Simulation summary

Compound	Space group	Theory	Remark	Magnetic moment [Bohr magnetons per atom]
Cr2PN3	Cmc21	DFT-r2SCAN	-	0.00
La2Ti4O11	P63/m	DFT-r2SCAN	-	0.00
potassium niobate	Cc	DFT-r2SCAN	-	0.00
Sr2LaAlGe2O9	P3m1	DFT-r2SCAN	-	0.00
Sr2La2Ge2O9	P21/c	DFT-r2SCAN	-	0.00
TlGaO2	I-42d	DFT-r2SCAN	-	0.00
Cs2BaCdBiAs	Pmc21	r2SCAN+rVV10	-	0.00
CuNi3O4	P4122	r2SCAN+U+rVV10	-	0.00
BiB2S4	P4/nnc	DFT-r2SCAN	-	0.00
MnNi2Al3	P-3m1	DFT-r2SCAN	-	0.00
CaTaB4	P6/mmm	DFT-r2SCAN	-	0.00
HfTi3O8	Cm	HSE06+D3	-	0.00
Fe3NiP10Se2	P-1	DFT-PBEsol	-	0.00
K14TlY10Sc5S30	C2/m	DFT-r2SCAN	-	0.00
InGeAsS	R3m	r2SCAN+rVV10	-	0.00
CsAmO4	P21/c	DFT-r2SCAN	the magnetic order is undecided	0.33
BaNi3P8	Cmcm	DFT-r2SCAN	-	0.00
AgGa2Ge2As5	C2	DFT-r2SCAN	-	0.00
In2GaC	P21/c	DFT-r2SCAN	-	0.00
CaYSi4	I-4m2	DFT-r2SCAN	-	0.00
Ho8Bi3O8Te	C2/m	DFT-r2SCAN	4f moments left out	0.00
Ag2BiNi2V2O8(AsO4)	C2/c	r2SCAN+U	the magnetic order is undecided	0.00
Nb2O3F3	I213	DFT-r2SCAN	-	0.12
Ca2AgN	P21/m	DFT-r2SCAN	-	0.00